| crystal | space group | case | functional | result |
|---|---|---|---|---|
| ScCr2W3 | Cm | - | r2SCAN+rVV10 | formation energy 0.26 eV/atom |
| RbMnSe2 | I-4m2 | neutral point defect Vac_Rb, simulation box of 36 atoms | r2SCAN meta-GGA | density of states within about 0.4 eV of the Fermi energy 0.483 states/eV per atom; near-E_F spin polarization 97.97 %; total spin magnetic moment of the cell 35 Bohr magnetons; largest atomic spin magnetic moment 4.063 Bohr magnetons |
| CoNi2 | - | (001) thin film, approximately 10 Å thick | r2SCAN meta-GGA | vacuum work function 4.68 eV |
| SrAu2In | P63/mmc | neutral point defect Vac_Au, simulation box of 32 atoms | DFT (PBEsol) | density of states within about 0.4 eV of the Fermi energy 0.483 states/eV per atom |